Calculated properties

r2SCAN gives an I_{i} center in cubic Al [Fm-3m] (kick-out geometry (lowest energy), I in the Al site with the ejected Al nearby, 13 Al neighbours of I, host Al moved off lattice positions) a lowest of the three local vibrational mode energies of I (host atoms fixed) of 13 meV, an energy quantum of the second-highest of the three localised iodine vibrations with the host held fixed of 13 meV and a highest of the three localised-mode energies of iodine (frozen host) of 13 meV.